First-principles data

Formula	System	Theory	Remark	Result
amorphous Al2O3 with a surface OH density of 7.2 nm⁻²	band of the O-H stretch of weakly hydrogen-bonded OH bonded to Al (one mode per cell) at the reacting site after the step O-H* + HfCl4 → O-HfCl3* + HCl, simulation cell of 1.1 nm²	PBEsol	not checked against measurements; one small patch, and a learned potential made the glass; other bonds also changed, which the equation doesn't show; the product may have lower forms; rough, from few k-points	infrared intensity per cell, sum of the two in-plane polarizations 590 km/mol
aluminium antimonide	N-for-Sb substitution, q = -1, S = 1/2, n_def = 1 × 10²⁰ cm⁻³, no scattering by free electrons or holes	PBEsol (partly with r2SCAN force constants) + T-matrix and Boltzmann transport	the same calculation in r2SCAN missed its lab check on dopants that give free carriers; the defect's scattering is probably a little low; leaves out scattering by the defect's spin or reorientation	lattice contribution to the thermal conductivity at 200 K 25.9 W/(m·K); lattice contribution to the thermal conductivity at 400 K 15.1 W/(m·K); lattice contribution to the thermal conductivity at 600 K 10.7 W/(m·K)
amorphous indium gallium zinc oxide with an atomic ratio of In:Ga:Zn = 1:1:4	Zn atom (bonded to 5 O at 1.98 to 2.34 Å), defect-free, melt-quenched sample 5	r2SCAN with semicore states	such values missed their lab check; a learned potential made the glass	nuclear quadrupole coupling constant C_Q of ⁶⁷Zn 30.3 MHz
4H-carborundum	B-for-C substitution next to a P-for-Si substitution, 4H polytype, charge +1, spin 1/2, on the quasi-cubic site of C and the quasi-cubic site of Si, about C1 symmetry, nucleus: Si with 3 C at 1.87 to 1.90 Å and 1 B at 2.02 Å, 2.02 Å from the atom with the most spin	PBEsol on HSE06 geometries	-	spin density integrated over the atom's Voronoi cell 0.050 electrons